| formula | symmetry | case | functional | remark | result |
|---|---|---|---|---|---|
| Ge3Se5O | P1 | - | HSE06 hybrid DFT | - | mean atomic volume 25.6 Å^3/atom |
| Rh<sub>4</sub>NiIn<sub>5</sub> | P4/mmm, no. 123 | - | HSE06 hybrid DFT | doubtful: it includes the strain energy of another functional's geometry | formation enthalpy -0.56 eV atom⁻¹ |
| CaCrF5 | C2/c | Lu substituting for Ca, 1 in 4 | r2SCAN meta-GGA | doubtful | energy of substitution -0.24 eV |
| Al<sub>6</sub>PAsSb<sub>4</sub> | P1, no. 1 | Al<sub>P</sub> (q = 0) defect, pure-element reservoirs, 48-atom supercell | DFT-LDA | doubtful: it includes the strain energy of another functional's geometry | E<sub>f</sub> 2.91 eV |
| Cu<sub>3</sub>In | Immm, no. 71 | - | vdW-DF3-opt2 | - | calculated band gap E<sub>g</sub> 0.00 eV |
| monoclinic ordered Rb0.5K1.5AuP | Pm, No. 6 | neutral Au-on-Rb antisite defect, 32-atom cell, from the pure elements | PET-OMat-S (machine-learned potential) | - | E<sub>f</sub> 0.25 eV |
| HfPtSi<sub>2</sub> | Pmn2<sub>1</sub>, no. 31 | - | DFT (PBEsol) | - | N(E) within ~0.4 eV of E<sub>F</sub> 0.342 states/eV per atom |
| Ru<sub>2</sub>ZnO<sub>6</sub>(001) surface | P4<sub>2</sub>/mnm, no. 136 | film thickness 9.1 Å | DFT (PBEsol) | - | calculated band gap E<sub>g</sub> 0.00 eV |
| Bi<sub>2</sub>O<sub>2</sub>Te | I4/mmm, no. 139 | Se<sub>Te</sub> defect, 1 in every 5 substituted | MACE-MPA-0 (machine-learned potential) | - | energy of substitution -0.21 eV |
| HfAu<sub>2</sub>Al | P6<sub>3</sub>/mmc, no. 194 | - | DFT (PBEsol) | - | bulk elastic modulus 158 GPa |
| InS | C2/m, no. 12 | - | r2SCAN+D3(BJ) | doubtful | Poisson's ratio (Hill) 0.270 |
| TaNb<sub>2</sub>Co<sub>9</sub> | - | thin film exposing the (0001) face, slab thickness of about 12 Å, indexed in the ordered cell, Co atoms nearest the surface replaced with Pt | r2SCAN meta-GGA | - | magnetization M 0.28 Bohr magnetons per atom |
| Pd<sub>2</sub>Cu<sub>7</sub>AlSn<sub>2</sub> | Imm2, no. 44 | - | BEEF-vdW | - | N(E) within ~0.4 eV of E<sub>F</sub> 0.328 states/eV per atom |
| GaAl<sub>5</sub>As<sub>6</sub> | P2, no. 3 | V<sub>As</sub> (q = 0) defect (next to 3 Al and 1 Ga), 24-atom supercell | HSE06 hybrid DFT | - | calculated max. energy gap near E<sub>F</sub> 0.652 eV; calculated electronic gap between occupied and empty levels 0.000 eV |
| Y<sub>2</sub>Rh<sub>3</sub>Au | R-3m, no. 166 | Y<sub>Rh</sub> (q = 0) defect, pure-element reservoirs, 24-atom supercell | DFT (PBEsol) | - | E<sub>f</sub> 1.25 eV |
| Nb<sub>6</sub>Si<sub>3</sub>S<sub>3</sub>Te<sub>2</sub>Se | P31m, no. 157 | - | HSEsol | - | calculated band gap E<sub>g</sub> 0.00 eV |